Crystal	Symmetry	System	Functional	Result
Na2MnSiSe4	P-4	neutral Si vacancy, 32-atom cell	DFT (PBEsol)	calculated widest gap near the Fermi level 0.403 eV; calculated gap between filled and empty levels 0.263 eV
Pd-Ni-Zn compound Pd2NiZn	Fm-3m	-	PBEsol+DMFT	largest lasting moment of a d shell in the paramagnet 0.839 μB; largest instantaneous moment of a d shell 1.026 μB